Computed values

## reaction HCOOH* → CHOH* + O* on Ru(0001) precovered with 1.3 hfac per nm², 1.59 nm² cell, hfac: hexafluoroacetylacetonate
rev-vdW-DF2 results
remark: this method missed its lab check on clean surfaces' barriers; the clean surface's cell may differ in width
E_TS(covered) − E_TS(clean), both relative to the gas phase: 0.05 eV

## surface reaction CH3CH2I_ads → CH2CH2I_ads + H_ads on Mo(110) with 3.6 × 10¹⁴ cm⁻² of preadsorbed PF3, 1.12 nm² of surface per periodic cell
optB88-vdW//rev-vdW-DF2 results
remark: the same calculation in rev-vdW-DF2 missed its lab check on clean surfaces' barriers; the clean surface's value is doubtful; the saddle is mainly another motion than the bond's breaking; further bonds break past the saddle
E_TS(covered) − E_TS(clean), both relative to the gas phase: -0.21 eV